Simulation summary

HSE06 gives TlBiTe2 (R-3m) a HSE06 band gap of 0.67 eV.
r²SCAN+rVV10, for the best-conducting or the mean polarisation predicts that ZrSCl (Pmmn) has a lowest plasmon energy (best-conducting or mean polarization) of 2.44 eV.
r²SCAN+D4 gives Ta₂OTe₄Br₁₀ (P1̄) a net magnetization of 0.00 μ_B/atom.
r²SCAN+rVV10 gives CaSb₂S₃I₂ (C2/m) a volume of 31.6 Å^3/atom.
HSE06, of the electrons alone, at long wavelengths predicts that RbIn(SeO₃)₂ (P3̄m1) has a linear birefringence of 0.125 and an index of refraction (n) of 1.626.
r²SCAN predicts that FePSe (P2₁/c) has a formation enthalpy of -0.27 eV atom⁻¹.
r²SCAN+rVV10 gives NiRhBi6 (Pmc21) a volume of 26.4 Å^3/atom.
scattering in proportion to the density of states in r²SCAN with spin-orbit coupling predicts that Hg₅O₃ (C2) (temperature: 600, doping: 20) has a thermopower at 600 K for electron doping of 10²⁰ cm⁻³ in the DOS scattering model of -114 uV/K and a Seebeck coefficient at 600 K and a hole concentration of 10²⁰ cm⁻³ (scattering rate proportional to the DOS) of 296 uV/K.
r²SCAN+rVV10, at 0 K, by one route gives Ag2GaS2Cl (Cmc21) a spontaneous polarisation of 49.2 μC/cm2.
r²SCAN predicts that MgGa₂S₄ (I4̄) has a volumetric mass density of 3.12 g/cm3, an energy relative to competing phases of 6 meV atom⁻¹ and a cohesive energy (E_coh) of 3.82 eV atom⁻¹.
r²SCAN+D4 predicts that YSeCl (Pmmn) (remark: without LO-TO splitting) has a top zone-centre optical mode of 261 cm^-1.
PBEsol gives Li₆HgBi (R3̄m) (wavelength: 555, thickness: 10) a b* component in CIE L*a*b* color space of -7, a C* of 15, a solar absorptance of a flat surface of 45 %, a T_vis (daylight, 10 nm thick film) of 37 %, a width of the photon-energy range with indefinite permittivity of 0.00 eV and a reflectance difference between polarizations at 555 nm of 10 points.
r²SCAN+D4 gives Pt2TeBr2 (I-4m2) a net magnetization of 0.00 μ_B/atom.
r²SCAN predicts that PdRhO₂ (P6₃/mmc) has a volumetric mass density of 8.32 g/cm3, an energy relative to competing phases of -17 meV atom⁻¹, a cohesive energy (E_coh) of 4.54 eV atom⁻¹ and a total DOS at the Fermi energy of 0.15 per eV per atom.
PBEsol, from the optical spectrum predicts that ZrNbC (Pnma) (wavelength: 450, thickness: 10) has a plasma frequency of the Drude term of 3.31 eV.
r²SCAN predicts that MgZr2CN2 (P-3m1) has a net magnetization of 0.00 μ_B/atom.
r²SCAN+rVV10 predicts that SnAs₂S (P2₁/m) has an electron band mass of 0.17 m_0.
r²SCAN, of the electrons alone, at long wavelengths gives Na₄Li₃Mo₃O₁₂Cl (P4̄3n) an index of refraction (n) of 1.545 and a linear birefringence of 0.000.
r²SCAN+rVV10 predicts that Cs₃BiO₃ (P2₁3) has a formation enthalpy of -1.55 eV atom⁻¹.
PBE predicts that Ta2Ru3RhB4 (P1) has a volume of 11.4 Å^3/atom.
r²SCAN gives BaMo₃S₃ (P6₃/m) a net magnetization of 0.00 μ_B/atom.
r²SCAN predicts that Li3Ge (Fm-3m) has a lowest principal plasma energy of 5.97 eV, a solar absorptance of a flat surface of 30 %, a LSPR quality factor −ε′/ε″ (λ = 250 nm) of 0.62, a R at 250 nm of 50 % and a T_vis (daylight, 10 nm thick film) of 90 %.
r²SCAN, from the optical spectrum gives GaSb₂O₆ (P4₂/mnm) a plasma frequency of the Drude term of 2.96 eV.
r²SCAN, of the electrons alone gives Ba₂SrBr₆ (I4/mmm) a linear birefringence of 0.003 and an index of refraction (n) of 1.768.
HSE06 gives PbFCl-type SrClF a theoretical lowest direct bandgap of 7.36 eV.
r²SCAN, of the electrons alone, at long wavelengths predicts that RbB₂F₇ (Cm) has a linear birefringence of 0.014 and an index of refraction (n) of 1.345.
r²SCAN+rVV10 gives RaGe₂Br₆ (P4/mmm) a volumetric mass density of 4.37 g/cm3, an energy relative to competing phases of 78 meV atom⁻¹ and a cohesive energy (E_coh) of 3.21 eV atom⁻¹.
r²SCAN, of the electrons alone gives LiTlTe (F4̄3m) a linear birefringence of 0.000 and an index of refraction (n) of 3.715.
r²SCAN, of the electrons alone, at long wavelengths predicts that ZnSc2Se4 (Pnma) has an index of refraction (n) of 2.838 and a linear birefringence of 0.002.
HSE06 predicts that GaNS₂Cl₆ (Imm2) has a theoretical lowest direct bandgap of 2.77 eV.
r²SCAN+rVV10 gives ZrICl (C2/m) a net magnetization of 0.00 μ_B/atom.
HSE06 gives Tl₄WO₅ (P1̄) a theoretical energy band gap of 2.25 eV.